{"compound": "Zr2ZnIn", "space_group": "P4/mmm", "system": "neutral In interstitial, 32-atom cell", "method": "DFT-HSE06", "remark": "doubtful: a label or description may not fit the structure that was computed", "near-Fermi-level density of states (DOS, window half-width ≈ 0.4 eV) [states/eV per atom]": 0.596}
{"compound": "orthorhombic Mn5Co6Si", "space_group": "Immm", "method": "DFT-HSE06", "near-Fermi-level density of states (DOS, window half-width ≈ 0.4 eV) [states/eV per atom]": 0.312, "spin polarisation in the vicinity of the Fermi level [%]": -20.88, "largest on-site spin moment [Bohr magnetons]": 3.584}
{"compound": "tetragonal CaCo2SiP", "space_group": "I4mm", "method": "TM", "near-Fermi-level density of states (DOS, window half-width ≈ 0.4 eV) [states/eV per atom]": 0.596}
{"compound": "tetragonal Ba2IrO4", "space_group": "I4/mmm", "system": "Fe substitutional on Ir (FeIr), substituted fraction x = 1/5", "method": "DFT-PBEsol", "near-Fermi-level density of states (DOS, window half-width ≈ 0.4 eV) [states/eV per atom]": 0.434, "spin polarisation in the vicinity of the Fermi level [%]": -5.10, "largest on-site spin moment [Bohr magnetons]": 3.635}